At the DFT-r2SCAN level, Ca<sub>3</sub>In<sub>2</sub>NpN<sub>6</sub> (C2/m, #12) shows a m<sub>e</sub>* (DOS) of 4.0 m0, an effective density of states at the conduction band edge at 300 K of 2e+20 per cm³, an E(next same-spin CB) − E(lowest CB) of 0.01 eV, a hole effective mass of 6.2 m0, a hole DOS mass m<sub>dh</sub> of 11 m0 and an effective density of states at the valence band edge at 300 K of 8.9e+20 per cm³. At the DFT-r2SCAN level, NbCrB<sub>2</sub> (Amm2, #38) shows a theoretical E<sub>gap</sub> of 0.0 eV. At the DFT-r2SCAN level, NaBa<sub>2</sub>TcH<sub>6</sub> (Fm-3m, #225) shows an energy separation ΔE to the next valence band of 0.00 eV. At the DFT-r2SCAN level, Pt<sub>6</sub>CuGa (Fm-3m, #225) shows an absorption cross section per unit volume of a small sphere in water from 400 to 700 nm of 13 μm²/μm³ and an absorption cross section per unit volume of a small sphere in water from 700 to 1350 nm of 3.4 μm²/μm³. According to r2SCAN+U, AgVO(AsO<sub>4</sub>) (C2/c, #15) has a G of 49.8 GPa, a modulus of elasticity of 131 GPa, a ν of 0.31, a density ρ of 5.45 g/cm^3, a hydrostatic bulk modulus of 114 GPa and a universal elastic anisotropy index of 1.5. According to DFT-r2SCAN, Hf2ZrNi2Pd2As4 (Pm) has a n(Pd 4d) per atom summed over filled states of 9.2, a barycentre of the filled part of the Pd 4d band referenced to the Fermi energy of -3.74 eV, a n(As 4s) per atom summed over filled states of 1.5, a barycentre of the filled part of the As 4s band referenced to the Fermi energy of -12.27 eV, a n(As 4p) per atom summed over filled states of 3.8 and a barycentre of the filled part of the As 4p band referenced to the Fermi energy of -4.39 eV. According to DFT-r2SCAN, La3BO3N2 (Pnma) has a K<sub>0</sub> of 133 GPa. According to r2SCAN+rVV10, AgCuBr2 (Cm) has an electron effective mass along [100] of 0.32 m0, an electron effective mass along b of 0.37 m0 and an effective electron mass along c* of 0.48 m0. At the r2SCAN+rVV10 shifted to the HSE06 gap level, CuN<sub>4</sub>S<sub>4</sub>Cl<sub>2</sub> (Pnma, #62) shows a refractive index for 589 nm light polarised parallel to the a-axis of 2.11, a refractive index n along [010] at λ = 589 nm of 2.48 and a real part of the refractive index for E ∥ c at 589 nm of 2.21. At the DFT-r2SCAN level, Y<sub>6</sub>Mg<sub>23</sub>S (Fm-3m, #225) shows an absorption cross section per unit volume of a small sphere in water from 400 to 700 nm of 14 μm²/μm³ and an absorption cross section per unit volume of a small sphere in water from 700 to 1350 nm of 3.8 μm²/μm³. At the DFT-r2SCAN level, VMnCoIr (Pmmm) shows a logarithmic volume derivative of the magnetic moment of 0.41 and a hydrostatic bulk modulus of 218 GPa. At the r2SCAN+rVV10 level, molybdenum ditelluride (P-6m2, #187) shows an energy separation ΔE to the next valence band of 0.04 eV. According to r2SCAN+U, CsV<sub>2</sub>WO<sub>8</sub> (P-3m1, #164) has an absorption cross section per unit volume of a small sphere in water from 400 to 700 nm of 2.2 μm²/μm³ and an absorption cross section per unit volume of a small sphere in water from 700 to 1350 nm of 9.6 μm²/μm³. At the DFT-r2SCAN level, MgAu6In (I4/mmm) shows a V/N of 18 Å3/atom. At the DFT-r2SCAN level, Zr<sub>4</sub>GaC<sub>2</sub>P (P-6m2, #187) shows a principal EFG component V<sub>zz</sub> at the P site of -0.66 ×10²¹ V/m² and a η<sub>Q</sub>(P) of 0.00. At the DFT-r2SCAN level, Er<sub>7</sub>Au<sub>2</sub>Te<sub>2</sub> (C2/m, #12) shows an elastic constant C<sub>11</sub> of 125 GPa, an elastic constant C<sub>12</sub> of 44.8 GPa, an elastic constant C<sub>13</sub> of 41.1 GPa, an elastic constant C<sub>22</sub> of 100 GPa, an elastic constant C<sub>23</sub> of 46.0 GPa and an elastic constant C<sub>33</sub> of 114 GPa.